Calculated properties

When the reaction Ca-O + H2O → Ca-OH + H-O of one molecule with one Ca-O bond in CaMgSi2O6 glass (at one 2.45 Å bond picked for a low transition state and for a low product, with the attacked Ca bonded to 5 O, and the leaving O to 1 Si, 1 Mg and 1 Ca at angles of 98° and 137° to the bond, before the molecule comes) is calculated with r2SCAN+rVV10 (remark: a learned potential made the glass), the net Bader charge of the calcium atom under attack is 1.66 e and the net atomic charge of the leaving O from Bader analysis is -1.62 e.